First-principles data

r2SCAN run on Ba₂B₂O₅ in #14 finished: hole effective mass along the c axis = 5.0 m0, b-axis hole effective mass = 9.3 m0, effective mass of holes normal to the (100) plane = 37 m0
r2SCAN+rVV10 run on Cs₂CuNbS₄ in #70 finished: mh* (∥ a) = 1.1 m0, b-axis hole effective mass = 8.1 m0, hole effective mass along the c axis = 32 m0
r2SCAN+U run on NiSb₂O₆ in #150 finished: m* of holes parallel to the (001) plane = 8.1 m0, hole effective mass along the c axis = 26 m0
r2SCAN+rVV10 run on C₇H₇NO in #14 finished: mh at 6° to [100] = 2.4 m0, hole effective mass mh* at 6° from the (001) normal = 20 m0